Within r2SCAN on HSE06 geometries, a F–Ge defect pair (F_i–Ge_Zr) in baddeleyite (ZrO2) (charge 0, spin 1/2, about C1 symmetry, nucleus: Zr with 8 O at 2.05 to 2.38 Å, 2.23 Å from the atom with the most spin) (remark: a lower, rearranged state exists; the isotropic part lacks core polarization; in a test radical the isotropic part was over 25% off the all-electron value) is found to have an anisotropic component (A∥ − A_iso)/2 of the ⁹¹Zr hyperfine tensor of 0.41 MHz.